Simulation summary

crystal  symmetry  case  method  remark  result
Ca1 Sr2 Zn9(100) surface  C2/m  9.0 Å thick film  HSE06  -  WF 2.9 eV
Ga3Al5P7As  R3m  -  r2SCAN  -  unit-cell edge length a 3.885 Å; unit cell dimension c 76.14 Å
RaSrBr4  R-3m  neutral Sr vacancy, 24-atom cell  HSE06  doubtful: a hybrid seldom loses a moment, so this one has probably kept a false state from its start  theoretical widest DOS gap near the Fermi level E_F 5.016 eV; total magnetic moment per cell 0.000 μ_B; maximum spin magnetic moment on a single atom 0.000 μ_B
F2 O3 Sr4(110) surface  C2/m  10.2 Å thick film  EV93  -  electron affinity (EA) 1.8 eV
TiCo6Sn6  P6/mmm  -  PBEsol  -  net magnetization 0.1 μB/atom
Fe2Ni10AsP  I4/mmm  -  mBEEF  -  net magnetization 0.7 μB/atom
Hf5 S5 Se3 Te2  Cm  sheet, 2-layer  HSE06+D3  -  electron affinity (EA) 4.7 eV
tetragonal SrTiO3  I4/mcm  Ru substituting for Sr, 1 in 8  SevenNet-l3i5 (machine-learned potential)  -  ΔE_sub 9.5 eV
Cu4 O4 S1 Se3 Y4  I4mm  -  r2SCAN+rVV10  -  orientationally averaged effective hole mass (harmonic average) 0.710 m_0
ordered Mg0.5Zn0.5La2  P4/mmm  neutral Mg vacancy (V_{Mg}), supercell size: 24 atoms  LDA  -  density of electronic states g(E) within roughly 0.4 eV on either side of the Fermi level 1.266 states/eV per atom
C1 Ti2  Fd-3m  substitutional B on the C site (B_{C}), 25% B doping  OFR2  -  density of electronic states g(E) within roughly 0.4 eV on either side of the Fermi level 0.608 states/eV per atom
Ga1 La2 Ni2  Cmmm  -  r2SCAN  -  theoretical band-gap energy 0.0 eV
Pt5 Sb1 Sn1  P4/mmm  neutral Pt vacancy (V_{Pt}) (12-fold site), supercell size: 28 atoms, reference: pure elements  r2SCAN+D3(BJ)-ATM  -  E_f 0.1 eV
Ir4 Mg8 Sr1  I4/mmm  neutral antisite Mg on the Ir sublattice (Mg_{Ir}), supercell size: 52 atoms  PBEsol  -  density of electronic states g(E) within roughly 0.4 eV on either side of the Fermi level 0.615 states/eV per atom
Cu6 Ta1 Te8 V1  P-4m2  neutral antisite Ta on the Te sublattice (Ta_{Te}) (next to 3 Cu and 1 Ta), supercell size: 32 atoms  vdW-DF-C09  -  total magnetic moment per cell 1 μ_B; maximum spin magnetic moment on a single atom 0.618 μ_B
La6 Sb1 Sn1  P4/mmm  -  HSE06  -  density of electronic states g(E) within roughly 0.4 eV on either side of the Fermi level 1.005 states/eV per atom